Within r²SCAN+rVV10, the reaction B-O + H2 → B-H + H-O of one molecule with one B-O bond in Si30B8O72 glass (a borosilicate with cation ratio B:Si = 4:15) (a single B–O bond of 1.37 Å picked for a low-lying TS, where the attacked B has 3 O neighbours and the leaving O has 1 B and 1 Si, inclined at 124° to the bond, at the TS) (remark: the glass is a bond-switching model) is found to have a Bader effective charge of the B being attacked of 2.37 e, a Bader charge on the leaving O atom of -1.50 e, a net atomic charge of the molecule's attacking H from Bader analysis of -0.51 e and an atoms-in-molecules (AIM) net charge of the transferred hydrogen of 0.48 e.
Within r²SCAN+rVV10, the reaction B-N + HBr → B-Br + H-N of one molecule with one B-N bond in amorphous sp²-BN (product state at one 1.45 Å bond chosen for a low-energy transition state, attacked B bonded to 3 N, leaving N bonded to 3 B at 112° and 115° to that bond) (remark: the glass is a bond-switching model; the molecule splits at another bond first; the attacked bond doesn't fully break) is found to have a Bader effective charge of the B being attacked of 2.11 e, a Bader charge on the leaving N atom of -1.96 e, a Bader charge on the Br atom of the molecule of -0.60 e and an atoms-in-molecules (AIM) net charge of the transferred hydrogen of 0.44 e.